{"compound": "trigonal lithium holmium bismuth antimonide (Li3HoBiSb)", "space_group": "No. 156", "method": "r2SCAN", "mean atomic volume [Å³ per atom]": 21.7}
{"compound": "rhombohedral strontium silver magnesium chloride (SrAg2MgCl6)", "space_group": "No. 146", "method": "r2SCAN+rVV10", "electron effective mass [m₀]": 0.40}